With r²SCAN, we obtain for the (001) facet of LaIr2Ga2 intermetallic (#139) (top layer a half layer of La, then Ga) a workfunction of 2.54 eV.